When CNTi₂ [R-3m] is calculated with LDA (VWN), the DOS within ~0.2 eV of E_F is 0.326 states/eV per atom and the ⟨v_F⟩ is 6.076 10⁵ m/s.
When ordered CdSe₀.₄Te₀.₆ [I-4m2] is calculated with PET-OMAD-S+D3(BJ) (machine-learned potential), the average volume per atom is 31 Å³ per atom.
We ran PBE on O₄Sc₄SeTe [Cmmm] (remark: doubtful) and found that its m_h* (harmonic average over directions) is 0.460 mₑ.
When ordered Mg₀.₃₇₅Zn₀.₆₂₅S [Pm] (+1% isotropic strain within the (100) plane) is calculated with LDA, the calculated bandgap is 2.3 eV.
When 1T-HfSe₂ [P-3m1] is calculated with PBE+D3(BJ), the a-axis lattice constant is 3.718 Å, the c-axis length is 6.087 Å, the crystal density is 7.667 g/cm3, the mean NN distance is 2.670 Å and the shortest Hf–X distance (X any atom) is 2.670 Å. Measurements on it find a = 3.741 Å (CdI2 type) and a density of 7.46 g/cm³.
We ran PBEsol on BiNbTe4 [Imma] and found that its E_f is -0.2 eV atom⁻¹.
When MgZnO2 [P3m1] (P3m1 order with 33% unlike pairs) is calculated with rigid-ion Morse (force field), the average volume per atom is 12 Å³ per atom.
We ran r²SCAN on CdAg [Pm-3m] and found that its crystal density is 9.782 g/cm3, its mean NN distance is 2.896 Å, its a-axis lattice constant is 3.344 Å and its mean bond length between the Cd site and its 8 nearest neighbours is 2.896 Å. In experiments on it, a = 3.33 Å (β', B2, phase below 210 °C).
When Cu₅Fe₃ [Pmm2] is calculated with PBE, the E_f is 0.1 eV atom⁻¹.
We ran PBEsol on NbP [I4₁md] and found that its average volume per atom is 16 Å³ per atom.
When ordered W₀.₅Mo₀.₅Se₂ [P-6m2] (-1.5% isotropic strain within the (0001) plane) is calculated with PBE+D3(BJ), the ε_⊥ (normal to the (0001) plane) is 0.608 %.
When NaO₅PV [C2/c] (AFM, alternating (001) planes) is calculated with r²SCAN, the calculated bandgap is 0.6 eV.
When D022 Al₃Ta [I4/mmm] (-2% axial strain in the [001] direction) is calculated with r²SCAN, the DOS within ~0.2 eV of E_F is 0.135 states/eV per atom.
When Hg2SeTe [R3m] (+1% uniaxial strain along [0001]) is calculated with PET-OMat-S (machine-learned potential), the average volume per atom is 34 Å³ per atom.
When Nd₂NiO₄ [I4/mmm] (6 GPa) is calculated with PBE (remark: not the ground state), the ΔV/V is -3.574 %.
We ran PBEsol on AlGaN₃Y [Cm] (uniaxial ε_[100] = +3%, ε_⊥ = 0) (remark: doubtful) and found that its m_h* (harmonic average over directions) is 1.318 mₑ.
When InS [P6₃/mmc] is calculated with r2SCAN+D3(BJ), the ΔE relative to P-6m2 is -0.28 meV/atom.
When F₁₁LaMn₂ [I4/mcm] is calculated with r²SCAN, the largest local spin magnetic moment μ_spin is 2.800 μB.
When Hg₄S₂SeTe [P3m1] (-1% isotropic strain within the (11-20) plane) is calculated with PBE, the ε_⊥ (normal to the (11-20) plane) is 1.143 %.
We ran PBEsol on Ta4CN3 [P-3m1] and found that its DOS within ~0.2 eV of E_F is 0.307 states/eV per atom.
We ran PBEsol on Cd4TeSe3 [P-43m] (remark: without LO-TO splitting) and found that its maximum zone-center phonon frequency (no LO-TO splitting) is 177 1/cm.
We ran r2SCAN+D3(BJ) on GaIn₃S₂Te₂ [P3m1] (+1.5% isotropic strain within the (0001) plane) and found that its average volume per atom is 30 Å³ per atom.
We ran PET-MAD-S 1.6 (machine-learned potential) on ordered Ta₀.₅Nb₀.₅N [P-6m2] (6 GPa) and found that its average volume per atom is 10 Å³ per atom.
When AlGa₂N₄Sc [P3m1] (4 GPa) is calculated with HSE06, the calculated bandgap is 3.7 eV.